As measured, CrN (fcc, Fm-3m) has a density of 6.12 g/cm³. We ran PBE on CrN (#187) and found that its crystal density is 6.796 g/cc, its mean nearest-neighbour distance is 2.019 Å, its cell parameter a is 2.678 Å, its c-axis length is 2.596 Å and its average nearest-neighbor distance at the 6-coordinate Cr site is 2.019 Å.
We ran PBEsol on Ru2O3 (R-3c) and found that its crystal density is 8.066 g/cc, its mean nearest-neighbour distance is 2.009 Å, its cell parameter a is 5.179 Å, its c-axis length is 13.30 Å and its average nearest-neighbor distance at the 6-coordinate Ru site is 2.045 Å.
When LiAuBrI (#156) is calculated with PBE+D3(BJ), the crystal density is 6.079 g/cc, the mean nearest-neighbour distance is 2.694 Å, the cell parameter a is 4.308 Å, the c-axis length is 20.94 Å and the average nearest-neighbor distance at the 7-coordinate Li site is 2.823 Å.
We ran PBEsol on Cd2ZnS3 (Imm2) and found that its crystal density is 4.692 g/cc, its mean nearest-neighbour distance is 2.391 Å, its cell parameter a is 3.988 Å, its cell parameter along the b axis is 12.03 Å, its c-axis length is 5.699 Å and its average nearest-neighbor distance at the 4-coordinate S site is 2.459 Å.